Crystal	Space group	Case	Method	Remark	Isotropic ¹²⁵Te hyperfine coupling a [MHz]	Axial ¹²⁵Te hyperfine coupling b (A∥ = a + 2b) [MHz]
diamond cubic Si	Fd-3m	Bi on Si's site next to Te on Si's site, charge 0, spin 1/2, about C3v symmetry, nucleus: Te with 3 Si at 2.57 to 2.58 Å and 1 Bi at 3.21 Å, part of the defect, 2.57 Å from the atom with the most spin	PBEsol on HSE06 geometries	probably depends on the cell's size; the isotropic part lacks core polarization; in a test radical the isotropic part was over 25% off the all-electron value	-1426	-35.7